Relaxed structures from a DFT study of an O vacancy near the interface of amorphous SiO2 on β-Ga2O3(-201)

They can include metastable forms and reference structures, such as a clean host or a free molecule. Learned potentials proposed many of the starting structures, and made any amorphous part.

A reaction's end (Ga60H2O155Si33, charge +2), relaxed in r2SCAN:
250
Lattice="10.5862 0 0 0.3246 10.5813 0 0 0 27.0751" pbc="T T T"
Ga 4.105 6.794 0.287
Ga 7.988 0.581 0.354
Ga 10.261 2.887 0.604
Ga 1.76 4.749 0.67
O 9.769 1.109 0.835
O 3.509 5.144 0.876
O 5.823 7.147 0.896
O 8.053 9.381 0.879
O 8.981 6.545 1.051
O 2.057 0.337 1.22
O 1.405 3.035 1.152
Ga 6.379 8.818 1.266
O 10.769 8.887 1.251
O 6.94 1.619 1.41
O 3.045 7.973 1.364
O 4.106 2.362 1.477
O 6.293 4.464 1.456
O 5.137 10.089 1.496
O 9.076 3.85 1.57
O 0.839 5.958 1.688
Ga 4.558 4.066 2.215
Ga 9.04 8.439 2.244
Ga 0.141 0.077 2.253
Ga 5.312 1.193 2.315
Ga 7.44 3.223 2.275
Ga 6.588 6.092 2.324
Ga 2.465 2.077 2.402
Ga 1.486 7.528 2.396
Ga 3.526 9.587 2.37
Ga 9.695 5.45 2.517
O 7.2 7.984 2.961
O 9.517 10.042 3.248
O 0.782 1.502 3.326
O 1.723 9.281 3.299
O 3.479 0.71 3.449
O 2.989 3.642 3.432
O 5.091 5.652 3.398
O 10.052 7.279 3.412
O 5.777 2.857 3.452
O 7.964 5.31 3.452
O 6.341 0.096 3.643
O 8.505 2.284 3.651
O 10.704 4.389 3.749
O 4.515 8.538 3.69
O 2.303 6.532 3.807
Ga 8.019 0.601 4.126
Ga 10.207 2.684 4.149
Ga 1.844 4.799 4.212
Ga 4.045 6.852 4.23
Ga 6.195 9.022 4.221
Ga 1.582 9.348 5.161
Ga 3.429 0.893 5.275
Ga 5.597 3.059 5.252
Ga 7.785 5.183 5.284
Ga 9.953 7.277 5.262
O 5.085 1.39 5.883
O 7.276 3.527 5.897
O 9.461 5.633 5.923
O 1.028 7.749 5.904
O 3.202 9.821 5.9
O 0.409 10.549 5.918
O 7.892 0.701 6.03
O 10.084 2.792 6.043
O 6.602 6.375 6.042
O 8.742 8.464 5.999
O 2.285 2.085 6.108
O 4.439 4.209 6.108
O 1.676 4.87 6.098
O 3.87 6.99 6.088
O 6.032 9.145 6.067
Ga 0.684 1.515 6.917
Ga 9.412 10.011 6.92
Ga 2.104 6.585 7.027
Ga 6.101 0.346 7.084
Ga 8.297 2.429 7.108
Ga 2.894 3.63 7.135
Ga 10.505 4.513 7.1
Ga 5.07 5.746 7.087
Ga 7.216 7.888 7.092
Ga 4.291 8.755 7.057
O 9.6 1.101 7.98
O 3.27 5.381 8.117
O 5.473 7.537 8.078
O 2.781 8.076 8.122
O 7.628 9.678 8.067
O 4.843 10.326 8.141
O 6.766 1.84 8.184
O 1.083 3.282 8.163
O 8.954 3.921 8.174
O 0.552 6.063 8.164
O 8.235 6.808 8.337
O 10.392 8.979 8.296
O 1.574 0.443 8.424
O 3.892 2.58 8.419
O 6.075 4.701 8.363
Ga 9.93 7.261 8.828
Ga 1.596 9.194 8.789
Ga 7.77 5.117 8.903
Ga 3.345 0.912 8.989
Ga 5.583 3.031 8.981
Ga 10.339 0.63 9.578
Ga 3.058 5.608 9.947
Ga 5.248 7.747 9.914
Ga 7.317 9.954 9.864
Ga 0.869 3.494 10.015
O 6.954 8.219 10.409
O 4.739 6.075 10.476
O 1.019 9.711 10.523
O 9.05 10.579 10.46
O 2.544 3.982 10.633
O 0.376 1.875 10.716
O 9.802 7.375 10.701
O 4.128 8.984 10.658
O 3.122 1.197 10.81
O 7.613 5.243 10.787
O 1.968 6.917 10.757
O 5.986 0.478 10.889
O 5.538 3.295 10.855
O 10.294 4.614 10.977
H 8.494 0.697 11.095
H 8.05 2.601 11.369
Ga 7.943 7.085 11.565
Ga 0.446 6.22 11.707
Ga 10.233 9.175 11.745
Ga 5.679 5.022 11.758
Ga 2.776 8.338 11.82
Ga 4.625 10.538 11.947
Ga 1.458 0.831 12.018
Ga 3.53 2.888 11.982
Ga 8.697 4.116 12.008
Ga 6.379 1.991 12.109
O 8.592 8.741 12.418
O 6.349 6.541 12.606
O 2.851 10.015 12.641
O 10.345 0.214 12.715
O 4.703 1.645 12.83
O 4.185 4.481 12.842
O 8.948 6.002 12.943
O 0.695 7.941 12.855
O 1.939 2.391 12.994
O 1.407 5.244 13.022
O 3.658 7.298 13.066
O 6.923 3.734 13.227
O 5.619 9.427 13.179
O 7.505 0.803 13.316
O 9.666 3.07 13.37
Ga 7.393 9.578 13.487
Ga 9.232 1.31 13.625
Ga 0.81 3.634 13.735
Ga 3.092 5.703 13.668
Ga 5.398 7.67 13.763
Si 8.384 6.64 14.408
O 7.348 7.92 14.491
Si 0.539 7.953 14.502
Si 6.941 3.954 14.873
O 9.732 7.325 15.034
O 0.839 9.463 14.97
O 1.629 6.93 15.1
O 7.768 5.333 15.173
O 0.678 4.272 15.443
O 4.813 7.252 15.428
O 9.301 0.611 15.522
O 7.631 2.615 15.531
O 5.468 4.055 15.548
O 3.097 5.207 15.656
Si 1.457 5.556 15.985
Si 0.516 10.522 16.135
O 1.168 1.208 16.318
Si 8.073 1.363 16.443
O 3.211 2.854 16.422
Si 4.141 4.163 16.446
Si 4.836 8.074 16.782
O 3.893 9.423 16.831
O 6.89 0.364 16.874
O 6.374 8.518 17.125
Si 2.132 2.075 17.339
O 0.913 5.982 17.408
O 0.401 9.651 17.459
O 8.936 1.766 17.719
O 4.412 4.639 17.964
O 4.227 7.208 18.024
Si 6.751 9.811 18.008
O 3.056 1.124 18.226
O 8.105 4.173 18.184
O 1.29 3.017 18.347
Si 3.802 10.164 18.29
O 9.11 6.468 18.727
Si 4.835 5.965 18.849
O 6.442 6.145 18.797
Si 10.729 6.324 18.801
O 5.361 10.16 18.815
Si 8.463 2.771 18.899
Si 0.945 9.284 18.964
O 7.997 9.55 19.005
Si 7.871 5.493 19.11
O 2.537 9.523 19.105
O 0.714 7.731 19.294
O 7.085 2.209 19.537
Si 0.63 3.502 19.768
O 0.528 5.115 19.784
O 9.727 2.869 19.888
O 10.514 10.171 19.869
Si 8.968 9.821 20.292
O 4.274 5.953 20.359
O 7.859 4.987 20.641
Si 6.889 1.587 21.039
O 8.012 0.446 21.133
O 1.452 3.083 21.065
O 5.402 0.986 21.202
O 9.093 8.559 21.296
O 3.265 10.352 21.717
Si 7.265 4.375 22.029
Si 4.364 5.634 21.97
O 7.29 2.757 22.07
Si 4.116 0.848 22.176
O 5.705 4.755 22.175
O 3.517 2.32 22.351
Si 2.318 3.377 22.401
O 3.007 4.838 22.376
O 0.873 8.825 22.529
Si 9.816 8.666 22.757
Si 2.142 9.821 22.827
O 4.505 6.924 22.941
O 8.247 4.935 23.169
O 1.163 0.614 23.342
O 9.252 10.013 23.477
O 4.661 0.416 23.633
O 9.326 7.352 23.566
O 1.382 3.15 23.732
O 3.063 9.219 24.007
Si 8.261 6.241 24.123
O 6.731 6.687 24.241
Si 0.853 1.767 24.404
Si 5.205 7.171 24.417
O 9.856 1.629 24.73
Si 4.4 9.906 24.654
O 5.463 8.732 24.827
Si 8.961 0.247 24.87
O 7.634 0.694 25.648
O 8.707 5.814 25.602
O 4.271 6.56 25.575
O 1.568 1.486 25.853
O 9.923 9.71 25.888
O 3.715 0.017 26.078
O 0.243 7.232 26.299
O 1.805 9.399 26.319
Si 2.22 0.22 26.649
O 10.709 4.63 26.694
Si 9.791 6.046 26.747
Si 0.373 8.79 26.667

A reaction's end (Ga60H2O155Si33, charge +2), relaxed in r2SCAN:
250
Lattice="10.5862 0 0 0.3246 10.5813 0 0 0 27.0751" pbc="T T T"
Ga 4.109 6.809 0.291
Ga 7.992 0.592 0.354
Ga 10.267 2.897 0.607
Ga 1.766 4.761 0.672
O 9.774 1.119 0.836
O 3.514 5.158 0.879
O 5.828 7.163 0.9
O 8.056 9.393 0.884
O 8.985 6.554 1.05
O 2.06 0.346 1.222
O 1.412 3.046 1.153
Ga 6.382 8.833 1.276
O 10.772 8.896 1.254
O 6.944 1.632 1.409
O 3.05 7.988 1.369
O 4.11 2.376 1.479
O 6.297 4.476 1.458
O 5.139 10.104 1.499
O 9.081 3.861 1.569
O 0.847 5.968 1.694
Ga 4.563 4.08 2.218
Ga 9.043 8.455 2.248
Ga 0.146 0.088 2.257
Ga 5.317 1.207 2.316
Ga 7.445 3.235 2.274
Ga 6.593 6.105 2.324
Ga 2.47 2.09 2.406
Ga 1.49 7.543 2.397
Ga 3.529 9.602 2.377
Ga 9.7 5.462 2.517
O 7.204 7.998 2.968
O 0.787 1.516 3.326
O 1.726 9.296 3.304
O 9.521 10.056 3.252
O 2.993 3.657 3.433
O 7.969 5.326 3.449
O 5.098 5.666 3.401
O 10.057 7.293 3.412
O 3.484 0.725 3.455
O 5.783 2.869 3.454
O 6.345 0.108 3.641
O 8.511 2.298 3.65
O 4.522 8.553 3.694
O 10.707 4.402 3.751
O 2.309 6.551 3.81
Ga 8.021 0.617 4.127
Ga 10.213 2.695 4.152
Ga 1.847 4.817 4.206
Ga 4.051 6.867 4.233
Ga 6.2 9.038 4.23
Ga 1.587 9.365 5.168
Ga 3.439 0.905 5.283
Ga 5.61 3.066 5.255
Ga 7.786 5.206 5.28
Ga 9.963 7.296 5.261
O 5.096 1.401 5.892
O 7.287 3.549 5.894
O 9.465 5.653 5.914
O 1.035 7.764 5.91
O 3.207 9.833 5.901
O 0.414 10.568 5.923
O 7.893 0.719 6.026
O 10.092 2.806 6.044
O 6.615 6.402 6.048
O 8.763 8.479 6.017
O 2.292 2.096 6.116
O 4.457 4.224 6.11
O 1.685 4.89 6.094
O 3.881 7.005 6.092
O 6.043 9.161 6.077
Ga 0.69 1.525 6.936
Ga 9.414 10.034 6.914
Ga 2.113 6.604 7.033
Ga 6.105 0.36 7.116
Ga 8.302 2.449 7.105
Ga 2.91 3.646 7.121
Ga 10.507 4.535 7.072
Ga 5.085 5.767 7.088
Ga 7.229 7.915 7.11
Ga 4.303 8.771 7.059
O 9.588 1.123 7.974
O 1.089 3.302 8.14
O 3.28 5.394 8.114
O 5.49 7.556 8.088
O 2.799 8.09 8.126
O 7.643 9.699 8.081
O 4.823 10.35 8.132
O 6.773 1.87 8.178
O 8.971 3.944 8.175
O 0.557 6.075 8.171
O 8.26 6.835 8.345
O 10.454 9.027 8.331
O 3.894 2.602 8.428
O 6.095 4.727 8.363
O 1.559 0.487 8.451
Ga 9.955 7.301 8.839
Ga 1.671 9.231 8.846
Ga 7.791 5.143 8.909
Ga 3.34 0.938 8.988
Ga 5.591 3.057 8.971
Ga 10.193 0.48 9.566
Ga 0.851 3.613 9.94
Ga 3.077 5.615 9.945
Ga 5.275 7.764 9.924
Ga 7.456 9.952 9.929
O 6.971 8.221 10.446
O 4.752 6.085 10.48
O 9.133 10.388 10.532
O 0.229 1.935 10.629
O 2.529 3.981 10.607
O 1.13 9.745 10.591
O 1.971 6.908 10.749
O 9.802 7.377 10.71
O 4.123 8.977 10.661
O 5.978 0.451 10.842
O 3.058 1.18 10.818
O 5.518 3.293 10.844
O 7.604 5.251 10.793
O 10.273 4.618 10.986
H 10.136 2.157 11.289
H 8.001 2.597 11.38
Ga 7.939 7.087 11.593
Ga 0.444 6.237 11.712
Ga 10.167 9.223 11.7
Ga 5.666 5.014 11.763
Ga 2.774 8.313 11.834
Ga 3.547 2.856 11.948
Ga 4.684 10.49 11.939
Ga 6.427 1.926 12.03
Ga 1.55 0.703 12.088
Ga 8.624 4.17 12.077
O 8.628 8.662 12.54
O 6.352 6.515 12.634
O 10.402 0.237 12.717
O 2.952 9.952 12.725
O 4.737 1.619 12.782
O 4.173 4.446 12.831
O 0.706 7.951 12.836
O 1.927 2.36 12.938
O 1.404 5.221 13.001
O 8.944 5.973 12.972
O 3.671 7.255 13.056
O 6.947 3.76 13.244
O 5.645 9.386 13.181
O 9.692 3.002 13.258
O 7.482 0.77 13.369
Ga 7.406 9.542 13.541
Ga 9.208 1.258 13.614
Ga 0.813 3.607 13.702
Ga 3.086 5.671 13.661
Ga 5.394 7.643 13.784
Si 8.382 6.633 14.439
Si 0.539 7.949 14.48
O 7.322 7.885 14.553
Si 6.947 3.956 14.891
O 9.736 7.327 15.034
O 0.845 9.454 14.964
O 1.619 6.909 15.075
O 7.788 5.32 15.213
O 0.659 4.249 15.407
O 4.779 7.247 15.444
O 9.303 0.599 15.522
O 7.641 2.612 15.535
O 5.467 4.053 15.551
O 3.079 5.181 15.643
Si 1.435 5.535 15.958
Si 0.521 10.513 16.129
O 1.172 1.201 16.31
Si 8.073 1.352 16.442
O 3.216 2.837 16.424
Si 4.133 4.155 16.443
Si 4.817 8.073 16.794
O 3.879 9.425 16.843
O 6.889 0.355 16.874
O 6.356 8.515 17.135
Si 2.128 2.067 17.339
O 0.882 5.956 17.38
O 0.407 9.648 17.456
O 8.935 1.753 17.721
O 4.393 4.641 17.96
O 4.213 7.21 18.041
Si 6.742 9.809 18.012
O 3.04 1.12 18.242
O 8.102 4.162 18.183
O 1.281 3.015 18.337
Si 3.794 10.162 18.304
O 9.097 6.463 18.717
O 6.432 6.131 18.787
Si 10.715 6.313 18.779
O 5.355 10.166 18.821
Si 8.461 2.76 18.898
Si 4.825 5.96 18.85
Si 0.944 9.273 18.961
O 7.989 9.544 19.01
Si 7.862 5.485 19.105
O 2.533 9.515 19.119
O 0.712 7.716 19.269
O 7.083 2.2 19.538
Si 0.625 3.499 19.761
O 0.518 5.111 19.768
O 9.724 2.861 19.887
O 10.511 10.156 19.866
Si 8.964 9.813 20.293
O 4.274 5.943 20.363
O 7.851 4.985 20.637
Si 6.892 1.583 21.043
O 8.017 0.443 21.134
O 1.45 3.089 21.058
O 5.408 0.978 21.21
O 9.091 8.555 21.301
O 3.269 10.348 21.72
Si 7.264 4.373 22.03
Si 4.365 5.63 21.975
O 7.293 2.755 22.07
Si 4.115 0.849 22.177
O 5.704 4.75 22.183
O 3.516 2.322 22.335
Si 2.317 3.378 22.395
O 3.005 4.839 22.381
O 0.874 8.823 22.53
Si 9.817 8.666 22.76
Si 2.144 9.818 22.829
O 4.507 6.923 22.942
O 8.248 4.938 23.166
O 1.165 0.612 23.342
O 9.254 10.014 23.479
O 4.65 0.43 23.641
O 9.327 7.353 23.571
O 1.383 3.148 23.727
O 3.065 9.218 24.011
Si 8.262 6.241 24.125
O 6.733 6.686 24.246
Si 0.857 1.767 24.403
Si 5.208 7.176 24.417
O 9.861 1.631 24.731
Si 4.4 9.909 24.656
O 5.472 8.74 24.815
Si 8.962 0.25 24.871
O 7.637 0.702 25.648
O 8.71 5.812 25.603
O 4.273 6.576 25.579
O 1.576 1.49 25.851
O 9.922 9.715 25.892
O 3.718 0.012 26.084
O 0.245 7.239 26.3
O 1.804 9.406 26.322
Si 2.224 0.224 26.652
O 10.716 4.64 26.696
Si 9.793 6.052 26.747
Si 0.373 8.797 26.67

A reaction's end (Ga60H2O155Si33, charge +2), relaxed in r2SCAN:
250
Lattice="10.5862 0 0 0.3246 10.5813 0 0 0 27.0751" pbc="T T T"
Ga 4.113 6.81 0.293
Ga 7.996 0.591 0.367
Ga 10.269 2.894 0.624
Ga 1.768 4.759 0.682
O 9.78 1.114 0.844
O 3.518 5.157 0.877
O 5.831 7.159 0.907
O 8.059 9.391 0.895
O 8.983 6.544 1.06
O 2.069 0.34 1.227
O 1.42 3.039 1.153
Ga 6.386 8.829 1.288
O 10.774 8.889 1.264
O 6.952 1.628 1.428
O 3.054 7.985 1.376
O 4.119 2.375 1.491
O 6.302 4.473 1.473
O 5.146 10.102 1.515
O 9.086 3.855 1.591
O 0.848 5.963 1.706
Ga 4.566 4.081 2.228
Ga 0.153 0.084 2.266
Ga 5.322 1.205 2.333
Ga 7.449 3.233 2.297
Ga 6.596 6.103 2.337
Ga 9.046 8.45 2.26
Ga 2.476 2.089 2.413
Ga 1.496 7.538 2.406
Ga 3.534 9.599 2.387
Ga 9.703 5.458 2.533
O 7.206 7.994 2.977
O 0.792 1.514 3.333
O 1.729 9.295 3.31
O 9.527 10.051 3.261
O 2.994 3.659 3.439
O 5.098 5.665 3.412
O 10.053 7.285 3.425
O 3.49 0.727 3.465
O 5.788 2.868 3.471
O 7.97 5.319 3.468
O 6.35 0.106 3.66
O 8.517 2.293 3.674
O 4.524 8.548 3.701
O 10.711 4.397 3.769
O 2.312 6.545 3.817
Ga 8.03 0.608 4.142
Ga 10.221 2.689 4.173
Ga 1.85 4.814 4.225
Ga 4.052 6.865 4.248
Ga 6.201 9.033 4.24
Ga 1.585 9.37 5.175
Ga 3.44 0.911 5.293
Ga 5.613 3.066 5.272
Ga 7.792 5.199 5.301
Ga 9.959 7.291 5.276
O 5.098 1.401 5.91
O 7.289 3.543 5.92
O 9.467 5.647 5.942
O 1.035 7.763 5.906
O 3.212 9.835 5.9
O 0.415 10.573 5.933
O 7.9 0.708 6.042
O 8.749 8.475 6.021
O 2.299 2.109 6.125
O 10.098 2.802 6.067
O 4.461 4.223 6.131
O 1.688 4.892 6.112
O 6.615 6.388 6.072
O 3.877 7.003 6.106
O 6.036 9.152 6.085
Ga 9.421 10.023 6.935
Ga 0.705 1.524 6.964
Ga 2.107 6.614 7.047
Ga 6.112 0.345 7.114
Ga 8.32 2.435 7.109
Ga 2.908 3.651 7.145
Ga 10.52 4.53 7.11
Ga 5.081 5.765 7.108
Ga 7.22 7.913 7.121
Ga 4.289 8.773 7.073
O 9.598 1.115 7.996
O 3.278 5.397 8.13
O 5.472 7.547 8.1
O 2.777 8.107 8.133
O 7.625 9.688 8.096
O 6.796 1.844 8.201
O 1.093 3.306 8.176
O 8.971 3.93 8.201
O 0.554 6.081 8.179
O 4.844 10.343 8.151
O 10.427 8.995 8.292
O 1.612 0.479 8.404
O 6.092 4.72 8.4
O 8.24 6.833 8.372
O 3.914 2.615 8.454
Ga 9.944 7.295 8.838
Ga 1.618 9.264 8.806
Ga 7.795 5.136 8.916
Ga 3.351 0.94 8.983
Ga 5.619 3.032 8.981
Ga 10.156 0.598 9.65
Ga 5.235 7.758 9.929
Ga 7.405 9.976 9.934
Ga 0.841 3.485 10.02
Ga 3.064 5.593 9.955
O 4.751 6.059 10.483
O 6.925 8.239 10.456
O 9.086 10.398 10.526
H 8.044 2.657 10.63
O 2.526 3.969 10.642
O 1.079 9.723 10.562
O 0.33 1.865 10.699
O 1.976 6.908 10.745
O 9.78 7.385 10.716
O 4.093 8.97 10.674
O 3.097 1.197 10.814
O 7.645 5.24 10.826
O 5.94 0.453 10.917
H 8.667 2.35 10.922
O 5.728 3.246 10.869
O 10.296 4.641 11.012
Ga 7.917 7.128 11.583
Ga 5.693 4.997 11.74
Ga 0.473 6.264 11.695
Ga 10.131 9.231 11.681
Ga 2.711 8.346 11.83
Ga 4.57 10.492 11.936
Ga 1.416 0.775 11.972
Ga 3.426 2.86 12.011
Ga 6.236 1.888 12.173
Ga 8.745 4.355 12.16
O 8.585 8.692 12.534
O 6.348 6.505 12.641
O 2.834 10.008 12.67
O 10.345 0.19 12.751
O 4.188 4.439 12.805
O 0.678 7.952 12.837
O 4.585 1.62 12.876
O 1.865 2.355 12.988
O 1.405 5.229 13.004
O 8.955 6.06 13.002
O 3.642 7.279 13.046
O 7.008 3.689 13.179
O 5.583 9.416 13.195
O 7.443 0.831 13.318
O 9.623 3.063 13.277
Ga 7.352 9.579 13.5
Ga 9.196 1.288 13.564
Ga 3.094 5.675 13.633
Ga 0.777 3.625 13.707
Ga 5.366 7.654 13.772
Si 8.355 6.689 14.463
O 7.287 7.928 14.548
Si 0.521 7.97 14.484
Si 6.953 3.943 14.848
O 0.855 9.465 14.968
O 1.592 6.922 15.076
O 9.706 7.38 15.063
O 7.762 5.328 15.162
O 0.628 4.269 15.408
O 4.777 7.241 15.439
O 9.29 0.618 15.49
O 7.621 2.615 15.528
O 5.453 4.049 15.462
O 3.07 5.186 15.603
Si 1.428 5.546 15.946
Si 0.512 10.538 16.11
O 1.158 1.229 16.295
Si 8.071 1.354 16.429
O 3.212 2.853 16.401
Si 4.139 4.164 16.395
Si 4.816 8.073 16.787
O 3.879 9.425 16.828
O 6.89 0.352 16.861
O 6.355 8.515 17.132
Si 2.126 2.084 17.321
O 0.904 5.952 17.382
O 0.387 9.687 17.448
O 8.931 1.763 17.704
O 4.432 4.652 17.904
O 4.212 7.213 18.036
Si 6.741 9.81 18.007
O 3.046 1.131 18.209
O 8.083 4.163 18.175
O 1.29 3.029 18.332
Si 3.791 10.172 18.284
O 9.103 6.457 18.701
Si 4.833 5.959 18.832
O 6.439 6.147 18.786
Si 10.722 6.319 18.771
O 5.351 10.175 18.807
Si 8.454 2.763 18.887
Si 0.935 9.292 18.943
O 7.984 9.55 19.01
Si 7.864 5.488 19.1
O 2.525 9.534 19.098
O 0.707 7.733 19.243
O 7.084 2.191 19.534
Si 0.625 3.51 19.754
O 0.523 5.123 19.768
O 9.722 2.872 19.868
O 10.507 10.162 19.864
O 4.273 5.915 20.341
Si 8.964 9.814 20.294
O 7.859 4.987 20.631
Si 6.896 1.579 21.042
O 8.024 0.444 21.138
O 1.432 3.095 21.058
O 5.417 0.961 21.216
O 9.091 8.555 21.301
O 3.275 10.334 21.716
Si 7.271 4.374 22.024
Si 4.367 5.621 21.96
O 7.298 2.756 22.062
Si 4.114 0.844 22.171
O 5.709 4.747 22.17
O 3.516 2.321 22.29
Si 2.316 3.374 22.385
O 3.007 4.834 22.371
O 0.874 8.817 22.528
Si 9.817 8.664 22.762
Si 2.146 9.811 22.825
O 4.509 6.915 22.927
O 8.254 4.935 23.162
O 1.169 0.609 23.329
O 9.259 10.012 23.487
O 9.325 7.351 23.571
O 4.623 0.456 23.652
O 1.401 3.137 23.728
O 3.062 9.214 24.012
Si 8.264 6.235 24.126
O 6.731 6.669 24.243
Si 0.873 1.755 24.404
Si 5.21 7.177 24.402
O 9.879 1.621 24.741
Si 4.401 9.906 24.651
O 5.488 8.746 24.765
Si 8.972 0.246 24.881
O 8.711 5.809 25.604
O 4.276 6.601 25.576
O 7.649 0.705 25.658
O 1.604 1.47 25.843
O 9.925 9.706 25.9
O 4.056 10.556 26.098
O 0.243 7.231 26.31
O 1.806 9.394 26.33
Si 2.236 0.206 26.659
O 10.712 4.633 26.709
Si 0.375 8.788 26.68
Si 9.789 6.045 26.756
